Simulation summary

Crystal & Space group & System & Theory & Remark & Result \\
\hline
monoclinic PbPtI$_6$ & C2/c & - & r²SCAN+rVV10 & - & ρ 6.43 g/cm³; energy above the convex hull of competing phases 18 meV per atom; cohesive energy of the solid 2.60 eV atom⁻¹ \\
monoclinic Sc$_2$Mo$_3$O$_{12}$ (scandium molybdate) & C2/c & - & r²SCAN & - & total magnetic moment per atom 0.00 μ_B/atom \\
tetragonal Co$_2$NiSi & I$\bar{4}$m2 & - & r²SCAN & - & total magnetic moment per atom 0.68 μ_B/atom \\
orthorhombic Li$_3$Mg$_6$TiTaO$_{12}$ & F222 & - & r²SCAN & - & atomic volume 9.6 Å³ per atom \\
hexagonal FeCoAs & P$\bar{6}$2m & compare: mixture & LDA against the same mixture relaxed again & - & formation energy with respect to competing phases (LDA) -48 meV per atom \\
Na3LiSi3B9 & R-3m & - & HSE06 & - & theoretical band gap 1.90 eV \\
triclinic Zn$_{10}$Ti$_{19}$O$_{48}$ & P1 & - & HSE06 & - & theoretical smallest direct band-gap energy E$_g$,dir 4.58 eV; ρ 4.40 g/cm³; energy above the convex hull of competing phases 27 meV per atom \\
MgCdTe2 & P-4m2 & (112) surface & RPBE & relaxed again to a volume 8% larger than its try's & RPBE-calculated hydrogen adsorption energy ΔE_H* 1.63 eV \\
tetragonal ZrCu$_2$Si$_2$ & I4/mmm & interstitial H atom ($\mathrm{H_{i}}$) & r²SCAN & - & interstitial hydrogen binding energy -1.57 eV; volume occupied by a single inserted H atom 4.4 Å3; change in total magnetization of the cell upon insertion of one H atom 0.00 Bohr magnetons \\
InAl3Sb4 & Pmc21 & - & HSE06 & - & theoretical smallest direct band-gap energy E$_g$,dir 1.28 eV \\
La2Ce3N6 & C2/m & - & r²SCAN & - & ρ 6.38 g/cm³; energy above the convex hull of competing phases 75 meV per atom; cohesive energy of the solid 5.89 eV atom⁻¹ \\
tetragonal CsPr$_3$Ru$_6$Ir$_2$Si$_6$Sb$_2$ & P$\bar{4}$m2 & - & r²SCAN & - & Wulff-averaged surface energy 0.68 J m⁻²; surface area fraction of the dominant form on the equilibrium crystal shape 72 %; Wulff shape flatness 5.26; elongation of the Wulff shape 1; sphericity Ψ of the equilibrium particle shape 0.61; ΔE$_f$ (5 nm particle) -0.652 eV atom⁻¹ \\
hexagonal Pt$_3$Ag$_3$Ga & P$\bar{6}$m2 & - & r²SCAN & - & total magnetic moment per atom 0.00 μ_B/atom \\
Mn3FeSi4 & R3 & - & r²SCAN & - & atomic volume 11.6 Å³ per atom \\
monoclinic Cu$_2$HfI$_6$ & P2$_1$/c & - & r²SCAN+D4 & - & modulus of elasticity in shear 7 GPa; Young's modulus of elasticity 17 GPa \\
hexagonal AcGe$_2$ & P6/mmm & - & r²SCAN & - & modulus of elasticity in shear 14 GPa; Young's modulus of elasticity 39 GPa \\